[PBEsol+DMFT] monoclinic TiW2CN2 in Cm: calculated band gap Eg = 0.0 eV